Computed values

Q: What does r²SCAN+D3(BJ) give for neutral antisite Y on the In sublattice (YIn) (site 1 of 2) in In₂YKI₆ (space group R3) (supercell of 30 atoms)?
A: The M_tot per cell is 2 μB and the maximum site-projected spin moment is 0.420 μB.

Q: What does r²SCAN give for a Fe-on-Si substitution (FeSi) (site 4 of 4) in SiO₂ (space group P1) (1 of 8 replaced)?
A: The M_tot per cell is 4 μB and the maximum site-projected spin moment is 3.088 μB.

Q: What does r²SCAN give for a Bi-on-Cu substitution (BiCu) in orthorhombic CuGeO₃ (1 of 6 replaced) (remark: not the ground state)?
A: The M_tot per cell is 4 μB and the maximum site-projected spin moment is 0.655 μB.

Task: estimate the r²SCAN result for a P-on-O substitution (PO) in IrCa₄O₆ (space group R-3c) (with 4.17% phosphorus).
Answer: M_tot per cell 1 μB and maximum site-projected spin moment 0.474 μB

Task: estimate the r²SCAN+D3(BJ) result for Pb substituting for Al in BeGaAlSe4 (space group I-4) (1 in 8) (remark: doubtful: the moment doesn't fit the electron count, so bands are partly filled on this k-mesh).
Answer: M_tot per cell 0.750 μB and maximum site-projected spin moment 0.098 μB

Q: What does vdW-DF-cx give for a substitutional Be dopant (BeB) (6-fold site) in alpha-B (space group R-3m) (with 8.33% beryllium) (remark: doubtful: the moment doesn't fit the electron count, so bands are partly filled on this k-mesh)?
A: The M_tot per cell is 0.521 μB and the maximum site-projected spin moment is 0.130 μB.

Q: What does LDA give for a Ta-on-Cu substitution (TaCu) in 2H-AlCuO₂ (space group P6₃/mmc) (with 25% tantalum) (remark: doubtful)?
A: The M_tot per cell is 0.380 μB and the maximum site-projected spin moment is 0.235 μB.

Task: estimate the PBEsol result for a neutral N vacancy (site 2 of 2) in orthorhombic BeSiN2 (space group Pna21) (32-atom cell).
Answer: M_tot per cell 0.999 μB and maximum site-projected spin moment 0.157 μB

Task: estimate the WC result for a Nb-on-Ga substitution (NbGa) in Ga₂S₂Te (space group I4₁md) (1 of 16 replaced).
Answer: M_tot per cell 2 μB and maximum site-projected spin moment 1.174 μB

Q: What does r²SCAN give for the neutral H interstitial (Hᵢ) in W₂CuCaO₈ (space group P-1) (supercell of 36 atoms) (remark: doubtful)?
A: The M_tot per cell is 2 μB and the maximum site-projected spin moment is 0.597 μB.

Q: What does r²SCAN give for a neutral Np vacancy (VNp) in NpB₆ (space group P4/mmm) (supercell of 28 atoms) (remark: doubtful: the moment doesn't fit the electron count, so bands are partly filled on this k-mesh)?
A: The M_tot per cell is 4.275 μB and the maximum site-projected spin moment is 3.867 μB.

Task: estimate the r²SCAN result for an Ag-on-Cd substitution (AgCd) in orthorhombic SnCd₂O₄ (1 of 8 replaced).
Answer: M_tot per cell 1 μB and maximum site-projected spin moment 0.421 μB

Task: estimate the LDA result for a neutral Y vacancy (VY) in YLiPo₂ (space group R-3m) (supercell of 28 atoms) (remark: doubtful: the moment doesn't fit the electron count, so bands are partly filled on this k-mesh).
Answer: M_tot per cell 0.655 μB and maximum site-projected spin moment 0.043 μB

Task: estimate the r²SCAN+rVV10 result for the neutral F self-interstitial (Fᵢ) in RhNiF₆ (space group P312) (supercell of 24 atoms).
Answer: M_tot per cell 8 μB and maximum site-projected spin moment 1.780 μB

Task: estimate the r²SCAN+rVV10 result for Zn25Fe2Se27 (space group Imm2) (close pair).
Answer: M_tot per cell 8 μB and maximum site-projected spin moment 3.441 μB

Task: estimate the r²SCAN+rVV10 result for a neutral Si vacancy (VSi) (site 1 of 2) in GeSi₅N₈ (space group I-4) (supercell of 28 atoms).
Answer: M_tot per cell 4 μB and maximum site-projected spin moment 0.548 μB

Q: What does LDA give for neutral antisite Na on the Al sublattice (NaAl) in Pb₂AlNaO₆ (space group R3) (supercell of 40 atoms)?
A: The M_tot per cell is 2 μB and the maximum site-projected spin moment is 0.485 μB.

Task: estimate the r²SCAN result for a neutral Ga vacancy (VGa) (site 3 of 6) in Ga₆InP₅As₂ (space group R3m) (supercell of 42 atoms) (remark: doubtful: the moment doesn't fit the electron count, so bands are partly filled on this k-mesh).
Answer: M_tot per cell 0.727 μB and maximum site-projected spin moment 0.056 μB

Task: estimate the PBEsol result for a Mn-on-Zn substitution (MnZn) in kesterite ZnCu₂GeS₄ (1 of 5 replaced).
Answer: M_tot per cell 5 μB and maximum site-projected spin moment 3.938 μB

Task: estimate the LDA result for a neutral Bi vacancy (VBi) (site 1 of 2) in ZrBi₂CaO₆ (space group R3) (supercell of 30 atoms).
Answer: M_tot per cell 0.999 μB and maximum site-projected spin moment 0.342 μB

Task: estimate the HSE06 result for a neutral Al vacancy (VAl) in AlSm₃C (space group Pm-3m) (supercell of 40 atoms) (remark: doubtful).
Answer: M_tot per cell 123.4 μB

Task: estimate the r²SCAN result for a Gd-on-In substitution (GdIn) in zinc-blende InSb (space group F-43m) (with 6.25% gadolinium).
Answer: M_tot per cell 7 μB and maximum site-projected spin moment 7.127 μB

Q: What does r²SCAN give for a Sn-on-P substitution (SnP) in chalcopyrite-type CuPN₂ (1 of 10 replaced)?
A: The M_tot per cell is 1 μB and the maximum site-projected spin moment is 0.107 μB.

Task: estimate the PBEsol result for a neutral Rh vacancy (VRh) (14-fold site) in Ga₄CoRh₃ (space group P4/mmm) (supercell of 32 atoms) (remark: doubtful).
Answer: M_tot per cell 1.672 μB